Calculated properties

DFT-HSE06 predicts that an Al–H defect pair (Al_Zn–H_i) in monoclinic InGaZnO4 (No. 10) (ordered arrangement of the alloy atoms) (remark: shallow levels aren't counted) has a charge state stable across the entire band gap of 2 e.

DFT-HSE06 predicts that a S–H defect pair (S_O–H_i) in B4 ZnO (remark: shallow levels aren't counted) has a charge state stable across the entire band gap of 1 e.

DFT-HSE06 predicts that a Sn–Na defect pair (Sn_Si–Na_i) in Si-I (remark: shallow levels aren't counted) has a charge state stable across the entire band gap of 1 e.

DFT-HSE06 predicts that a B–Mg defect pair (B_Ga–Mg_Ga) in zinc-blende GaAs (remark: shallow levels aren't counted) has a charge state stable across the entire band gap of -1 e.

DFT-HSE06 predicts that a Mg–Ga defect pair (Mg_Ga–Ga_i) in wurtzite GaN (No. 186) (remark: Mg_Ga–Ga_i(+2) has rearranged away from the named sites; shallow levels aren't counted) has a charge state stable across the entire band gap of 2 e.

DFT-HSE06 gives a Ge–Ge defect pair (Ge_In–Ge_In) in bixbyite In2O3 (No. 206) (remark: shallow levels aren't counted) a charge state stable across the entire band gap of 2 e.

DFT-HSE06 gives a Ga–Sn defect pair (Ga_Ge–Sn_Ge) in alpha-Ge (remark: shallow levels aren't counted) a charge state stable across the entire band gap of -1 e.

DFT-HSE06 predicts that an Ag–Ga defect pair (Ag_Cd–Ga_Cd) in sphalerite-type CdTe (remark: shallow levels aren't counted) has a charge state stable across the entire band gap of 0 e.